First-principles data

r2SCAN predicts that a Ga atom (bonded to 4 O; 3.56 Å from the defect) at an O vacancy (charge +2; the missing O was bonded to 2 Ga and 1 Zn; nearest metals Ga at 2.5 Å, Ga at 2.9 Å, Zn at 3.0 Å, Ga at 3.6 Å and In at 3.8 Å) in low-density a-InGaZnO4 (ρ = 4.75 g/cm³) (remark: not checked against measurements; a learned potential made the glass; without the cell's charged background, about 0.2 eV higher per unit of positive charge; with the core hole its sign may differ) has a Ga 1s XPS binding energy shift (initial-state approximation) referenced to the mean of all Ga sites in the defect-free film of -0.21 eV and an initial-state chemical shift of the Ga 1s XPS binding energy from the same atom's defect-free value of 0.27 eV.